Computed values

Sn$_3$Cu$_4$Au (Pmm2) | r2SCAN | ΔH$_f$ 0.1 eV per atom
KAlTe2 (I4/mcm) | HSE06 | ΔH$_f$ -0.9 eV per atom
MoWNb$_2$ (F-43m) | HSE06 (remark: doubtful: it includes the strain energy of another functional's geometry) | ΔH$_f$ -0.1 eV per atom
TlRb$_2$NaF$_6$ (R-3) | vdW-DF3-opt1 | ΔH$_f$ -2.6 eV per atom